- Al6PAs4Sb [Pmm2]: PBEsol E_form -0.38 eV per atom